Calculated properties

Q: What does MACE-MPA-0 (machine-learned potential) give for PtNi3Ge4 in P21/m?
A: The lowest optical-branch frequency at the BZ center (negative for an imaginary mode) is 62.92 1/cm.

Q: What does CHGNet 0.3.0 (machine-learned potential) give for HfGeSiO6 in P2, No. 3?
A: The lowest optical-branch frequency at the BZ center (negative for an imaginary mode) is -63.35 1/cm.

Q: What does GFN1-xTB (tight binding) give for ordered InP0.5As0.5 in P-4m2, No. 115?
A: The lowest optical-branch frequency at the BZ center (negative for an imaginary mode) is 33.29 1/cm.

Task: estimate the WC result for Pb2SSe in P3m1 (remark: doubtful).
Answer: lowest optical-branch frequency at the BZ center (negative for an imaginary mode) 33.92 1/cm

Task: estimate the LDA result for Ag4AsI in I4/mmm.
Answer: lowest optical-branch frequency at the BZ center (negative for an imaginary mode) -45.90 1/cm

Q: What does CHGNet 0.3.0+D3(BJ) (machine-learned potential) give for SiBr3 in C2/m, No. 12 (+1.12% shear strain between [100] and [010])?
A: The lowest optical-branch frequency at the BZ center (negative for an imaginary mode) is 13.70 1/cm.

Task: estimate the PBEsol result for wolframite InTaO4 in P2/c, No. 13.
Answer: lowest optical-branch frequency at the BZ center (negative for an imaginary mode) 106.2 1/cm, mean high-frequency relative permittivity 4.936 and mean long-wavelength refractive index 2.222

Q: What does LDA give for tetragonal PtS (+5.4% shear strain between [110] and [001])?
A: The lowest optical-branch frequency at the BZ center (negative for an imaginary mode) is 107.7 1/cm.

Q: What does PBEsol give for Al2PN in P-4m2?
A: The lowest optical-branch frequency at the BZ center (negative for an imaginary mode) is 203.9 1/cm.

Q: What does PBE give for ordered Cs0.5Na0.5Au in P4/mmm, No. 123?
A: The lowest optical-branch frequency at the BZ center (negative for an imaginary mode) is 38.81 1/cm.

Q: What does MACE-MPA-0 (machine-learned potential) give for HgPbSTe in R3m, No. 160 (remark: doubtful: it relaxed to a cell whose proportions differ from the given one's by over 8%)?
A: The lowest optical-branch frequency at the BZ center (negative for an imaginary mode) is 29.50 1/cm.

Task: estimate the PET-OMat-S+D3(BJ) (machine-learned potential) result for WS2 in P63/mmc (+4.5% uniaxial strain along [1-100], other dimensions held).
Answer: lowest optical-branch frequency at the BZ center (negative for an imaginary mode) 18.63 1/cm

Task: estimate the SevenNet-l3i5 (machine-learned potential) result for NaKH2O2 in Pm, No. 6.
Answer: lowest optical-branch frequency at the BZ center (negative for an imaginary mode) -64.30 1/cm

Q: What does SevenNet-0 (machine-learned potential) give for Ag2Au2TeSe in Amm2?
A: The lowest optical-branch frequency at the BZ center (negative for an imaginary mode) is 27.26 1/cm.

Q: What does SevenNet-l3i5+D3(BJ) (machine-learned potential) give for HfGeSi2O8 in C2, No. 5?
A: The lowest optical-branch frequency at the BZ center (negative for an imaginary mode) is 58.91 1/cm.

Task: estimate the PET-OMat-S (machine-learned potential) result for TaWAl6 in P4/mmm, No. 123.
Answer: lowest optical-branch frequency at the BZ center (negative for an imaginary mode) 76.23 1/cm